LiBeH₂ (P4/mmm)
functional: r2SCAN meta-GGA
formation energy: 0.02 eV/atom

Cs₂V₂S₅ (I4₁/amd)
functional: the learned potential PET-OMATPES, at its own relaxed structure and not DFT's
volume in a learned potential, at its own relaxed structure: 29.24 Å³ per atom
formation energy in a learned potential, at its own relaxed structures: -1.152 eV per atom
energy above rivals in a learned potential, at its own relaxed structures: 145 meV per atom

Li₂BeSiO₄ (I4̄)
functional: r2SCANh
formation energy: -2.83 eV/atom

Cs₂ClF (R3̄m)
functional: r2SCAN+rVV10
magnetic moment: 0.00 μB/atom